First-principles data

amorphous 5:1:6 indium-gallium-zinc oxide, interstitial H (charge 0; as H on metal; nearest metals Zn at 1.7 Å, Zn at 1.7 Å, In at 3.0 Å, Ga at 3.3 Å and Zn at 3.7 Å); HSE06 hybrid DFT (remark: not checked against measurements; a learned potential made the glass; the structure isn't a minimum in HSE06); energy relative to the mean of the two neighbouring charge states (positive if this form is never stable, counting only the hydride at -1) 2.15 eV